Calculated properties

LDA predicts that P substituting for B in NiB [Cmcm] (1 in 12) (remark: doubtful: it includes the strain energy of another functional's geometry) has a ΔE_sub of 1.66 eV.

r²SCAN+rVV10 predicts that a sheet of Ni₂TeSe₃ [R3̄m] (thickness 1 layer) (remark: doubtful) has a N(E) within ~0.2 eV of EF of 0.450 states/eV per atom.

r²SCAN predicts that a neutral Sc vacancy (site 2 of 2) in Y₃Sc₄N₇ [R3̄m] (supercell size: 42 atoms) (remark: doubtful: the moment doesn't fit the electron count, so bands are partly filled on this k-mesh) has a cell spin magnetic moment of 2.125 Bohr magnetons and a maximum spin magnetic moment on a single atom of 0.291 Bohr magnetons.

PBE0 predicts that SrAs [Immm] has a computed largest energy gap near the Fermi level of 1.152 eV and a computed gap between the highest occupied and lowest unoccupied levels of 1.152 eV.

GGA-PBEsol predicts that ScHf₂Rh₄Zn [R3̄m] has a N(E) within ~0.4 eV of EF of 0.555 states/eV per atom.

GGA-PBEsol gives the (112̄0) surface plane of Sr₂Ca₄La [P3m1] (5.8 Å thick film) a surface formation energy of 0.53 J m⁻².

LDA gives a Cl-on-Se substitution in B1 MgSe (1 out of 27) (remark: doubtful: it includes the strain energy of another functional's geometry) a ΔE_sub of -0.04 eV.

MGGAC gives Ca₆Ag₁₆N [Im3̄m] a N(E) within ~0.4 eV of EF of 0.364 states/eV per atom.

LDA gives a neutral Zr vacancy in Zr₂VNi₃ [R3̄m] (supercell size: 24 atoms) a N(E) within ~0.4 eV of EF of 1.231 states/eV per atom, a spin polarization near the Fermi level of 1.86 %, a cell spin magnetic moment of 1.403 Bohr magnetons and a maximum spin magnetic moment on a single atom of 0.298 Bohr magnetons.

GW (G0W0 from r²SCAN) predicts that a Sr-on-Ca substitution in CaPbHf₂O₆ [Imm2] (1 out of 4) has a computed largest energy gap near the Fermi level of 4.339 eV and a computed gap between the highest occupied and lowest unoccupied levels of 4.339 eV.

r²SCAN gives a neutral Zn interstitial in Ca6ZnAl [C2/m] (32-atom cell) a maximum host-atom displacement Δr_max of 0.185 angstrom.

HSEsol+SOC gives the (0 1 0) surface plane of La₂GaAl₅ [Amm2] (9.9 Å thick film) (remark: doubtful) a N(E) within ~0.2 eV of EF of 0.446 states/eV per atom.

r²SCAN gives Ba₂Sr₃Au₂O₈ [Fmm2] a computed electronic band gap of 1.72 eV.

PBEsol+DMFT predicts that a Cd-on-Ag substitution in Pd₅AgP [P4/mmm] (1 out of 4) has a largest persistent d-electron local moment in the paramagnet of 0.014 Bohr magnetons and a largest instantaneous d-shell magnetic moment of 0.706 Bohr magnetons.

HSE03 gives the (110) surface of ZrSnS4 [Imma] (7.7 Å film) a computed minimum direct band gap of 1.575 eV.

r²SCAN predicts that Ti₅In₄Al [P4/mmm] has a formation energy of -0.30 eV atom⁻¹.